crystal & symmetry & theory & formation energy [eV per atom] \\
\hline
KBiCrCl$_{6}$ & C2/c & r2SCAN+U+rVV10 & -1.46 \\
RbAg$_{2}$MnCl$_{6}$ & P$\bar{1}$ & r2SCAN+U+rVV10 & -1.20 \\
TiTaPd$_{6}$ & P4/mmm & DFT (r2SCAN) & -0.50 \\
TaPt$_{9}$Zn$_{2}$ & P4/mmm & DFT (r2SCAN) & -0.55 \\
La2Pt5Ge & Cm & DFT (r2SCAN) & -1.01 \\
Mg$_{4}$Pd$_{3}$Pt$_{2}$ & P$\bar{3}$m1 & DFT (r2SCAN) & -0.71 \\
AgBiCoF$_{6}$ & P$\bar{3}$1c & r2SCAN+U & -2.13 \\
Pd$_{2}$Pt$_{12}$B$_{5}$ & C2/m & DFT (r2SCAN) & -0.20 \\
Sr$_{2}$AuIn & P4/mmm & DFT (r2SCAN) & -0.64 \\
V$_{2}$Mn$_{4}$Ga$_{3}$C$_{3}$ & C2/c & DFT (r2SCAN) & -0.29 \\
Y$_{4}$Ga$_{2}$C & I4/mmm & DFT (r2SCAN) & -0.55 \\
Cs$_{3}$Pr$_{2}$SmTe$_{6}$ & C2/m & r2SCAN+rVV10 & -1.69 \\
CaTiIr$_{2}$ & P4/mmm & DFT (r2SCAN) & -0.70 \\
Pb12Ta9O20F29 & I4/m & DFT (r2SCAN) & -2.88 \\
Li$_{6}$Ag$_{5}$Zn & C2/m & DFT (r2SCAN) & -0.15 \\
La$_{2}$Cr$_{2}$Ge$_{2}$N & C2/m & DFT (r2SCAN) & -0.82 \\
Al2AuIrTi2 & P-6m2 & DFT (r2SCAN) & -0.72 \\
Li3FeV(PO4)2F2 & P-1 & r2SCAN+U & -2.61 \\
Ti$_{2}$Co$_{2}$Ni & Cmcm & DFT (r2SCAN) & -0.30 \\
DyYCu2O2Se2 & P4mm & DFT (r2SCAN) & -2.20 \\
Rb2GdYS4 & P-3m1 & r2SCAN+rVV10 & -2.16 \\
Hf$_{3}$Mn$_{2}$Ni & P4/mmm & DFT (r2SCAN) & -0.15 \\
Rh$_{2}$MnIn & Fm$\bar{3}$m & DFT (r2SCAN) & -0.53 \\
SrY$_{3}$S$_{4}$ & Cmmm & DFT (r2SCAN) & -2.28 \\